{"formula": "Ge4Na3O12Sb", "sg": "No. 12", "xc": "a learned potential, on a structure that the potential relaxed and DFT didn't", "MLIP-relaxed volume (no DFT relaxation) [Å³ per atom]": 10.11, "MLIP formation energy (MLIP-relaxed structure, no DFT relaxation) [eV/atom]": -1.898, "machine-learned force field energy above the hull of competing phases (MLFF-optimised geometry, not optimised by DFT) [meV per atom]": 112}